* (21-30)-oriented BaRh6B4 surface (space group P6/mmm, No. 191): r²SCAN surface energy 1.54 J/m^2